Simulation summary

- Bi₃Zn₂Ca₂ (101̄) (C2/m), terminated by Bi over Zn: r2SCAN+rVV10 Δz of surface Bi (positive away from the slab center) -0.04 angstrom
- ZrPN3 (C2/c), (110) surface, ending in N over Zr: r²SCAN Δz of surface N (positive away from the slab center) -0.02 angstrom